Q: What does HSE06 hybrid DFT give for Hf₂O₈SiSn (Cmmm) (on the lattice of SnGe2SiO8)?
A: The computed minimum direct band gap is 4.172 eV.

Task: estimate the HSE06 hybrid DFT result for Cs4TeSe (P4/mmm).
Answer: computed minimum direct band gap 2.569 eV

Q: What does DD-RSH-CAM give for lanthanum oxytelluride (La₂O₂Te) (I4/mmm) (+2.25% uniaxial strain along [110])?
A: The computed minimum direct band gap is 3.176 eV.

Task: estimate the mBJ result for magnesium germanium diarsenide (MgGeAs₂) (Pna2₁).
Answer: computed minimum direct band gap 1.604 eV

Task: estimate the DD-r2SCANH result for C₃IN (P2₁/m).
Answer: computed minimum direct band gap 5.641 eV

Q: What does HISS give for ordered Mg₀.₅Zn₀.₅S (Pna2₁) (+1% biaxial strain in the (001) plane, other dimensions held)?
A: The computed minimum direct band gap is 4.448 eV.

Task: estimate the SCAN0 result for Ga₂NP (Pmm2).
Answer: computed minimum direct band gap 1.033 eV

Q: What does LAK give for wurtzite-derived Mg2SbN3 (Cmc21) (-2.4% uniaxial strain along [001], other dimensions held)?
A: The computed minimum direct band gap is 2.354 eV.